amorphous Al2O3 with 7.2 OH per nm², reaction [C4H10O3Si]H* + MoO2Cl2 → [C4H10O3Si]MoO2Cl* + HCl at a full inhibitor layer of butyltrihydroxysilane (bound by Si(nBu)(OH)3 + OH* → SiC4H11O3* + H2O; 3.6 per nm²), less one molecule per cell,, 1.11 nm² cell, gas at 10 Pa
functional: transition-state theory on HSE06-D3(BJ)//r2SCAN+rVV10
remark: not checked against measurements; an unconfirmed saddle; one patch of a glass that a learned potential made; the reference layer relaxed to a lower form; the separated products may be too high; the slab has a lower form; with estimated vibrations
log₁₀ of the net reaction rate per surface site (s⁻¹) at 250 °C, side reactions ignored: -1.1
log₁₀ of the net reaction rate per surface site (s⁻¹) at 400 °C, side reactions ignored: -0.9
log₁₀ of the net reaction rate per surface site (s⁻¹) at 550 °C, side reactions ignored: -0.7

amorphous Si3N4 surface with 4.3 NH2 nm⁻² and 4.3 NH nm⁻², inhibitor layer of methanethiol (bound by MeSH + NH2* → CH3S* + NH3), supercell area of 1.16 nm²
functional: rev-vdW-DF2//r2SCAN+rVV10
remark: r2SCAN+rVV10 missed its lab check on layers' densities and losses; one patch of a glass that a learned potential made; the slab has a lower form; this layer may not form
coverage at saturation, defined by site exhaustion or by further molecules gaining over 0.5 eV less than the first: 3.4 molecules per nm²

orthorhombic (Pca2_1) Hf0.5Zr0.5O2(001) ferroelectric capacitor with Ti-terminated TiN(111) electrodes at zero bias, 8 cation planes thick, ordered alloy, rock-salt TiN strained to fit the film, abrupt single-domain model, polarization counted from cubic fluorite, with 1 O added for each outermost cation at its top interface, polarized away from the top interface, at the interface that the polarization points toward
functional: r2SCAN+rVV10
remark: not checked against measurements; the film became distorted at an interface; the film reconstructed here
out-of-plane separation Δz between the film's outermost cations and the electrode's terminating plane: 2.64 Å
interface-plane rumpling on the electrode side: 0.19 Å
Bader charge per unit area of the electrode half nearer the interface: 5.91 e/nm²
mean O Bader charge (outermost O sites of the film): -1.41 e
largest outward offset of the film's O from its terminal cation layer: 1.56 Å

oxygen interstitial (O_i) in a-In-Ga-Zn-O with In:Ga:Zn = 5:1:6, at a site where it rests at charge 0 as a peroxide ion, with O bonded to In at 2.24 Å, In at 2.31 Å, Zn at 2.42 Å, and O bonded to In at 2.20 Å, In at 2.31 Å, In at 2.35 Å, Fermi level at the conduction band minimum, against ½O2
functional: DFT-r2SCAN
remark: a learned potential made the glass; not checked against measurements, and a related check on crystals missed; a single hole may be bound too weakly; one site in one model
defect formation energy, q = -1: -0.20 eV

gas-phase reaction HMe-amd → CH3NC(CH3)NH + CH3, HMe-amd: N,N'-dimethylacetamidine
functional: a collision-limit estimate on PBE0-D3(BJ) with Lindemann falloff
remark: not checked against measurements
log10(k_max / s⁻¹) at 300 °C in 100 Pa N2, with k_max an upper bound on the rate constant: -11.0

Mo_Al at the Σ5(310)[001] STGB in NiAl (CsCl structure), solute coverage of 1.29 nm⁻²
functional: DFT-PBEsol
remark: not checked against measurements
segregation energy at the most favorable site relative to the corresponding bulk NiAl site, negative if segregating: -0.39 eV

V_O defect in the interface region of GeO2 on Ge(001), interface 2, depth 3.5 Å into a-GeO2, 2 germanium neighbors
functional: DFT-HSE06
remark: one site in one model; this method missed its lab check
isotropic hyperfine coupling constant A_iso of the 73Ge nucleus with the most spin density, charge state -1: -631.2 MHz

O interstitial solute at the Sigma 3 (111) symmetric tilt grain boundary with [1-10] tilt axis in CsCl-type RhAl, lowest-energy interstitial site, one solute atom per 0.61 nm²
functional: DFT-r2SCAN
remark: not checked against measurements
E_seg relative to a bulk RhAl interstitial site (negative = bound): -1.27 eV